{"compound": "C54 TiSi2", "space_group": "Fddd", "system": "(001) surface, 4.3 Å film", "experimental value": "TiSi2 (Fddd): work function = 3.95 eV", "method": "revPBE", "E_vac − EF [eV]": 3.82}
{"compound": "(11-20)-oriented In2GaAlN4 surface", "space_group": "#156", "system": "6.7 Å thick", "method": "r2SCAN+D3(BJ)", "remark": "doubtful: it includes the strain energy of another functional's geometry", "surface formation energy [J/m2]": 1.65}
{"compound": "In5P2As2Sb", "space_group": "#8", "system": "neutral P on the As site (site 2 of 2), 30-atom supercell, elemental reference states", "method": "PET-OMat-S+D3(BJ) (machine-learned potential)", "formation energy [eV]": -0.01}
{"compound": "ThCr2Si2-type BaRu2As2", "space_group": "I4/mmm", "system": "(101) surface, 4.0 Å film", "method": "GGA-PBE", "remark": "doubtful: the gap is so narrow that the bands may be crossed or inverted", "calculated minimum direct energy gap [eV]": 0.115}
{"compound": "Ag5Cl3Br2", "space_group": "#71", "method": "GGA-PBEsol", "formation enthalpy [eV per atom]": -0.40}
{"compound": "YNbSi4", "space_group": "Amm2", "system": "neutral Y vacancy, 30-atom cell, from the pure elements", "method": "GGA-PBEsol", "formation energy [eV]": 4.03}
{"compound": "(11-20)-oriented Ag2GaSn surface", "space_group": "#187", "system": "8.1 Å thick", "method": "PET-OMAD-S (machine-learned potential)", "surface formation energy [J/m2]": 0.46}
{"compound": "LaNi2Ge2", "space_group": "#139", "system": "Fe substitutional on Ni, site fraction 1/10", "method": "GGA-PBEsol", "a-axis lattice constant [angstrom]": 4.153, "lattice parameter c [angstrom]": 9.808, "mean dopant–neighbour distance over the 4 closest atoms [angstrom]": 2.376, "per-atom volume change ΔV/V0 [%]": 0.177}
{"compound": "SiGeS2Se2", "space_group": "#11", "method": "optB88-vdW", "remark": "doubtful", "near-Fermi-level density of states (DOS, window half-width ≈ 0.4 eV) [states/eV per atom]": 0.183}
{"compound": "rock-salt hafnium nitride", "space_group": "#225", "system": "neutral N-site vacancy, in the hafnium-rich limit, using a cell of 32 atoms", "method": "GGA-PBE", "remark": "doubtful: it includes the strain energy of another functional's geometry", "formation energy [eV]": -0.39}
{"compound": "(1 1 0)-oriented TaWMo2 surface", "space_group": "#225", "system": "6.7 Å thick", "method": "GGA-PBEsol", "surface formation energy [J/m2]": 3.35}
{"compound": "indium", "system": "(001)-oriented film, ca. 9 Å thick, outermost indium exchanged for gold", "method": "r²SCAN", "E_vac − EF [eV]": 4.46}